| compound | space group | functional | remark | energy relative to hcp [meV/atom] |
|---|---|---|---|---|
| Kr | R-3m | r2SCAN+D4 | doubtful: it includes the strain energy of another functional's geometry | 0.31 |